Calculated properties

* Sr5Fe6O18 (Immm): r2SCAN largest atomic magnetic moment 3.03 μB, net magnetization 0.80 T, abs((N_↑ − N_↓)/(N_↑ + N_↓)) at EF 8 %, energy advantage of parallel spin alignment over the best alternative arrangement 58 meV per magnetic atom
* MnRh3Ti2Te3 (Imm2): r2SCAN largest atomic magnetic moment 4.31 μB, net magnetization 0.40 T, abs((N_↑ − N_↓)/(N_↑ + N_↓)) at EF 87 %, energy advantage of parallel spin alignment over the best alternative arrangement 13 meV per magnetic atom
* TlMnSe2 (C2/m): r2SCAN largest atomic magnetic moment 3.54 μB, net magnetization 0.00 T, energy advantage of parallel spin alignment over the best alternative arrangement -96 meV per magnetic atom
* RbCrCl3 (C2/c): PBE largest atomic magnetic moment 3.29 μB, net magnetization 0.00 T, energy advantage of parallel spin alignment over the best alternative arrangement -56 meV per magnetic atom